Simulation summary

With MGGAC, we obtain for HfTi2PdNi3P4 (Pm) (+2% biaxial strain in the (001) plane, other dimensions held) a density of states N(E) averaged over approximately E_F ± 0.4 eV of 0.346 states/eV per atom.
With mBEEF, we obtain for triclinic Mo4Se6TeS (P1, no. 1) a density of states N(E) averaged over approximately E_F ± 0.4 eV of 0.233 states/eV per atom.
Calculations on MgTi2O4 spinel (Fd-3m, no. 227) (under uniaxial strain of -1.2% in the [111] direction) with DFT (PBEsol) yield a density of states N(E) averaged over approximately E_F ± 0.4 eV of 0.573 states/eV per atom, a strain energy per atom of 0.935 meV/atom and an applied uniaxial stress (σ > 0 for tension) of -2.188 GPa.
Calculations on orthorhombic RhNiPt2Al4 (Imm2, no. 44) with HSE06 hybrid DFT yield a density of states N(E) averaged over approximately E_F ± 0.4 eV of 0.314 states/eV per atom.